First-principles data

We ran optPBE-vdW on RuCo3 in P-6m2 (remark: doubtful: it includes the strain energy of another functional's geometry) and found that its ΔE_f is 0.13 eV per atom.
When Zn4Ga5Al2 in C2/m is calculated with PET-OMat-S (machine-learned potential), the cell volume per atom is 17.6 Å³/atom.
When Cs2MgCl4 in I4/mmm is calculated with MACE-MPA-0+D3(BJ) (machine-learned potential), the G_VRH is 9.46 GPa, the Young's modulus E in the Hill approximation is 24.81 GPa, the C11 is 40.17 GPa, the C12 is 13.10 GPa, the C13 is 12.71 GPa and the C33 is 40.56 GPa.
We ran r2SCAN meta-GGA on the ordered Cd0.2Zn0.8S0.6Te0.4(010) surface in Imm2 (4.1 Å thick) and found that its mean nearest-neighbour (NN) spacing is 2.344 Å, its distance between the top and bottom atomic planes of the slab is 7.289 Å and its shortest nearest-neighbor distance is 2.231 Å.
We ran r2SCAN+D3(BJ) on a two-dimensional (2D) nanosheet of o-SiP2 in Pnma (1 monolayer) and found that its mean nearest-neighbour (NN) spacing is 2.245 Å, its vertical height h between the lowest and highest atoms is 5.560 Å, its lattice parameter a is 3.433 Å and its b lattice parameter is 10.08 Å.
When Zn substituting for Bi in tetragonal scheelite BiVO4 in I41/a (1 in 4) is calculated with HSE06 hybrid DFT (remark: doubtful: it includes the strain energy of another functional's geometry), the substitution energy E_sub is 2.64 eV.
When the Ba6Sr2Pd(111) surface in Fm-3m (14.4 Å thick) is calculated with HSE06 hybrid DFT, the vacuum work function is 2.35 eV.
We ran r2SCAN meta-GGA on a neutral selenium vacancy defect in Fr2ZnSe2 in Ibam (30-site supercell) and found that its average outward displacement of the defect's nearest neighbors is -0.315 Å and its largest host-atom relaxation distance is 0.421 Å.